Calculations on an In atom (with a share of the trapped electrons; neighbours O at 2.13, 2.20, 2.29 and 2.33 Å; nearest metal Zn at 2.66 Å; 1.62 Å from the defect) at an O vacancy (charge 0; the missing O was bonded to 1 In, 2 Ga and 1 Zn; nearest metals In at 1.6 Å, Zn at 2.0 Å, Ga at 2.3 Å, Ga at 2.5 Å and Ga at 2.8 Å) in amorphous-phase InGaZnO$_4$ with LAK ΔSCF on r2SCAN geometries (remark: not checked against measurements; a learned potential made the glass) yield an In 3d chemical shift in binding energy, referenced to the average of all In sites in the defect-free film of -0.61 eV.